AlN, Vac(Al)–S(N) complex, charge +1, spin 3/2, about Cs symmetry, nucleus: N with 4 Al at 1.89 Å, 2.87 Å from the atom with the most spin, mean of 2 alike
functional: HSE06 hybrid DFT
remark: the ground state is unsure
nitrogen-14 hyperfine interaction tensor eigenvalue closest to zero: 0.61 MHz
nitrogen-14 hyperfine interaction tensor eigenvalue with the middle absolute value: 0.64 MHz
¹⁴N HFC tensor principal value of greatest magnitude: 2.97 MHz
core spin-polarisation contribution to the ¹⁴N Fermi contact term: -0.71 MHz